We ran r2SCAN ΔSCF on r2SCAN+rVV10 geometries on a surface Ta atom (bonded to 5 N, and to Zn and C of the adsorbate; 0.6 Å below the adsorbate-free surface's top heavy atom; one of 2 alike) beside intact adsorbed ZnEt2 on distorted cubic TaN(100) without adsorbates (0.65 nm⁻² coverage) (remark: its lab check passed, but had no case like this; the thin slab distorts; the surface is metastable, as it has a lower form; the slab is probably too thin, so it may be 0.4 eV off) and found that its core-level Ta 4f7/2 binding-energy shift (relative to the substrate's own line) is -0.16 eV, its initial-state part of the Ta 4f7/2 shift (relative to the substrate's own line) is -0.25 eV and its final-state (screening) part of the Ta 4f7/2 shift (relative to the substrate's own line) is 0.09 eV.